Q: What does ωB97M-V//ωB97X-D3(BJ) give for the reaction SnF2Br(g) + e⁻ → SnF2⁻(g) + Br(g) (remark: not checked against measurements)?
A: The thermochemical threshold energy at 0 K is -0.07 eV.

Q: What does ωB97M-V//ωB97X-D3(BJ) give for e + RhH(CO)2 → CO + RhH(CO)+ + 2e (dissociative ionization, gas phase) (remark: not checked against measurements)?
A: The thermochemical threshold energy at 0 K is 9.51 eV.

Q: What does CCSD(T)//ωB97X-D3(BJ) give for the gas-phase dissociative ionization e⁻ + nPrCOOH → CH3CH2CH2CO⁺ + OH + 2 e⁻ (parent molecule: butyric acid)?
A: The thermochemical threshold energy at 0 K is 11.26 eV.

Task: estimate the B2GP-PLYP-D3(BJ)//ωB97X-D3(BJ) result for the gas-phase dissociative electron attachment e⁻ + IrCp(CO)(OH2) → IrCp(OH2)⁻ (as loosely held pieces) + CO (remark: not checked against measurements).
Answer: thermochemical threshold energy at 0 K 2.48 eV

Q: What does CCSD(T)//ωB97X-D3(BJ) give for the gas-phase dissociative electron attachment e⁻ + SiF2ClI → SiF2Cl + I⁻ (remark: not checked against measurements)?
A: The thermochemical threshold energy at 0 K is 0.33 eV.

Q: What does B2GP-PLYP-D3(BJ)//ωB97X-D3(BJ) give for the reaction MnBr(CO)3(g) + e⁻ → Mn(CO)3⁻(g) + Br(g) (remark: not checked against measurements; the double hybrid and the other functionals disagree; a ground state's spin is unsure)?
A: The thermochemical threshold energy at 0 K is 3.75 eV.

Task: estimate the r2SCAN-D4//ωB97X-D3(BJ) result for the reaction CH2Br(g) + e⁻ → CH2(g) + Br⁻(g) (remark: not checked against measurements).
Answer: thermochemical threshold energy at 0 K 0.07 eV

Task: estimate the B2GP-PLYP-D3(BJ)//ωB97X-D3(BJ) result for the gas-phase dissociative ionization e⁻ + Rh(acac)(cod) → Rh(cod) + acac⁺ (rearranged) + 2 e⁻ (acac: acetylacetonato, cod: 1,5-cyclooctadiene) (remark: not checked against measurements).
Answer: thermochemical threshold energy at 0 K 12.83 eV

Q: What does r2SCAN-D4//ωB97X-D3(BJ) give for the gas-phase dissociative ionization e⁻ + GaMe2(NEt2) → GaMe(NEt2)⁺ + CH3 + 2 e⁻ (remark: not checked against measurements)?
A: The thermochemical threshold energy at 0 K is 8.72 eV.

Task: estimate the r2SCAN-D4//ωB97X-D3(BJ) result for the gas-phase dissociative electron attachment e⁻ + Ta(NtBu)(OH)3 → Ta(NtBu)(OH)2⁻ + OH (remark: not checked against measurements).
Answer: thermochemical threshold energy at 0 K 4.64 eV

Task: estimate the ωB97M-V//ωB97X-D3(BJ) result for the gas-phase dissociative ionization e⁻ + Me-amd → CH3NCCH3 + NMe⁺ (rearranged) + 2 e⁻ (parent molecule: the neutral radical of the N,N'-dimethylacetamidinato ligand) (remark: not checked against measurements).
Answer: thermochemical threshold energy at 0 K 11.01 eV

Task: estimate the B2GP-PLYP-D3(BJ)//ωB97X-D3(BJ) result for the gas-phase dissociative electron attachment e⁻ + SeMe(NCO) → Se(NCO)⁻ + CH3 (remark: not checked against measurements).
Answer: thermochemical threshold energy at 0 K -0.03 eV

Task: estimate the B2GP-PLYP-D3(BJ)//ωB97X-D3(BJ) result for the gas-phase dissociative electron attachment e⁻ + Hf(NH2)2(NMe2)2 → Hf(NH2)(NMe2)2⁻ + NH2 (remark: not checked against measurements).
Answer: thermochemical threshold energy at 0 K 4.34 eV

Task: estimate the PBE0-D3(BJ)//ωB97X-D3(BJ) result for the gas-phase ion-pair formation e⁻ + InF(OH)2 → InF(OH)⁺ + OH⁻ + e⁻ (remark: not checked against measurements).
Answer: thermochemical threshold energy at 0 K 10.08 eV

Q: What does CCSD(T)//ωB97X-D3(BJ) give for dissociative electron attachment to gas-phase Ru(CO)2(PH3) producing Ru(CO)2⁻ and PH3 (remark: not checked against measurements)?
A: The thermochemical threshold energy at 0 K is 0.10 eV.

Q: What does B2GP-PLYP-D3(BJ)//ωB97X-D3(BJ) give for the gas-phase ion-pair formation e⁻ + Sn(OtBu)4 → Sn(OtBu)3⁻ + OtBu⁺ (rearranged) + e⁻ (remark: not checked against measurements)?
A: The thermochemical threshold energy at 0 K is 6.29 eV.

Q: What does r2SCAN-D4//ωB97X-D3(BJ) give for the reaction MoH2Cl2(g) + e⁻ → MoH2Cl⁻(g) + Cl(g) (remark: not checked against measurements)?
A: The thermochemical threshold energy at 0 K is 2.22 eV.

Task: estimate the PBE0-D3(BJ)//ωB97X-D3(BJ) result for the reaction TeOBr(g) + e⁻ → TeO⁻(g) + Br(g) (remark: not checked against measurements).
Answer: thermochemical threshold energy at 0 K 0.45 eV

Q: What does CCSD(T)//ωB97X-D3(BJ) give for the gas-phase dissociative electron attachment e⁻ + AlMe(OH) → Al(OH) + CH3⁻ (remark: not checked against measurements)?
A: The thermochemical threshold energy at 0 K is 1.31 eV.

Q: What does CCSD(T)//ωB97X-D3(BJ) give for the reaction SnH2(OH)(g) + e⁻ → SnH(OH)(g) + H⁻(g) (remark: not checked against measurements)?
A: The thermochemical threshold energy at 0 K is 0.75 eV.

Task: estimate the CCSD(T)//ωB97X-D3(BJ) result for the gas-phase ion-pair formation e⁻ + MoCl(PMe3) → Mo(PMe3)⁺ + Cl⁻ + e⁻ (remark: not checked against measurements).
Answer: thermochemical threshold energy at 0 K 6.46 eV

Task: estimate the PBE0-D3(BJ)//ωB97X-D3(BJ) result for the gas-phase dissociative ionization e⁻ + SbMe → Sb⁺ + CH3 + 2 e⁻ (remark: not checked against measurements; an atom's spin-orbit lowering may be too small).
Answer: thermochemical threshold energy at 0 K 10.85 eV

Task: estimate the B2GP-PLYP-D3(BJ)//ωB97X-D3(BJ) result for the gas-phase dissociative electron attachment e⁻ + CrCp2 → CrCp⁻ + Cp (remark: not checked against measurements).
Answer: thermochemical threshold energy at 0 K 3.09 eV

Q: What does ωB97M-V//ωB97X-D3(BJ) give for the gas-phase dissociative electron attachment e⁻ + AlH2(nPr) → AlH2⁻ + nPr (remark: not checked against measurements)?
A: The thermochemical threshold energy at 0 K is 2.24 eV.

Q: What does r2SCAN-D4//ωB97X-D3(BJ) give for the gas-phase dissociative ionization e⁻ + Ga(GeH3)Cl2 → GaCl2⁺ + GeH3 + 2 e⁻ (remark: not checked against measurements)?
A: The thermochemical threshold energy at 0 K is 10.98 eV.

Task: estimate the CCSD(T)//ωB97X-D3(BJ) result for the gas-phase dissociative electron attachment e⁻ + Ru(OMe)2 → Ru(OMe) + OCH3⁻ (remark: not checked against measurements).
Answer: thermochemical threshold energy at 0 K 2.08 eV

Task: estimate the B2GP-PLYP-D3(BJ)//ωB97X-D3(BJ) result for the gas-phase dissociative electron attachment e⁻ + SnEtCl2 → SnEtCl⁻ + Cl (remark: not checked against measurements).
Answer: thermochemical threshold energy at 0 K 1.35 eV

Task: estimate the PBE0-D3(BJ)//ωB97X-D3(BJ) result for the gas-phase dissociative electron attachment e⁻ + ZnEt2(OH2) → ZnEt(OH2)⁻ (as loosely held pieces) + C2H5 (remark: not checked against measurements).
Answer: thermochemical threshold energy at 0 K 1.66 eV

Q: What does B2GP-PLYP-D3(BJ)//ωB97X-D3(BJ) give for dissociative ionization of gas-phase LaFCl2 by electron impact to give LaFCl⁺ + Cl + 2e⁻ (remark: not checked against measurements)?
A: The thermochemical threshold energy at 0 K is 11.11 eV.

Q: What does r2SCAN-D4//ωB97X-D3(BJ) give for dissociative ionization of gas-phase SOF2 by electron impact to give SF2⁺ + O + 2e⁻ (remark: not checked against measurements)?
A: The thermochemical threshold energy at 0 K is 15.54 eV.

Task: estimate the r2SCAN-D4//ωB97X-D3(BJ) result for the gas-phase dissociative ionization e⁻ + MoCl2I → MoCl2⁺ + I + 2 e⁻ (remark: not checked against measurements).
Answer: thermochemical threshold energy at 0 K 11.25 eV

Q: What does r2SCAN-D4//ωB97X-D3(BJ) give for dissociative electron attachment to gas-phase GeH2(OH2) producing GeH2⁻ and H2O (remark: not checked against measurements)?
A: The thermochemical threshold energy at 0 K is -0.72 eV.